DFT results

Crystal, Space group, Method, Directional harmonic mean hole mass ⟨1/m_h*⟩⁻¹ [m_e]
ordered Hg0.5Zn0.5Ga2S4, C2, revPBE, 0.499